Q: What does DFT-PBEsol give for ZnCo (Pm-3m, No. 221)?
A: The elastic stiffness constant C12 is 169.0 GPa, the elastic stiffness constant C44 is 143.3 GPa, the maximum spin magnetic moment on a single atom is 0.653 Bohr magnetons and the Poisson's ratio (Voigt–Reuss–Hill average) is 0.332.

Task: estimate the DFT (LDA) result for PtNi5Al2 (R-3m, No. 166) (remark: doubtful: it includes the strain energy of another functional's geometry).
Answer: ΔH_f -0.39 eV per atom

Q: What does DFT-PBE give for EuFe2PAs (I4mm, No. 107)?
A: The a is 3.882 Å, the lattice parameter c is 10.69 Å, the ρ is 7.617 g/cm^3, the average nearest-neighbour interatomic distance is 2.405 Å, the minimum distance from Eu to its nearest neighbors is 3.134 Å and the longest Eu–neighbour distance in the first coordination sphere is 3.882 Å.

Task: estimate the DFT-PBEsol result for face-centered cubic Ni.
Answer: B_0 231 GPa
In experiments on it, the bulk modulus is 176 GPa (fcc, commercial purity).